According to r²SCAN shifted to the HSE06 gap, LiZrPdAl [F-43m] has an α_dir(589 nm) of 64 per μm and a limiting efficiency of a 0.5-micrometre-thick solar cell based on the direct absorption spectrum of 21.9 %.

At the DFT-r2SCAN level, Cu2AuZnAl [P21/m] shows an Al 3p PDOS per atom integrated over occupied states of 2.5 and an occupied Al 3p band centre relative to EF of -3.85 eV.

According to DFT-HSE06, LaMoO5 [P21/c] has a calculated energy gap of 3.73 eV.

According to DFT-r2SCAN, Hf2Zr13 [P-1] has a g(EF) of 0.83 per eV per atom.